## Lu2NbVO8 (lutetium niobium vanadium oxide) (C2, No. 5)
PBEsol results
crystal density: 7.462 g/cm^3
mean nearest-neighbor separation: 1.876 angstrom
unit cell dimension a: 7.064 angstrom
cell length b: 10.84 angstrom
c lattice constant: 5.010 angstrom
∠(a, c) of the conventional cell: 133.9 deg

## La2BiSbO8 (I-4, No. 82)
HSE06 results
crystal density: 6.977 g/cm^3
mean nearest-neighbor separation: 2.034 angstrom
unit cell dimension a: 5.471 angstrom
c lattice constant: 11.71 angstrom
average nearest-neighbor distance around Bi (CN = 4): 1.996 angstrom
average nearest-neighbor distance around Sb (CN = 4): 1.896 angstrom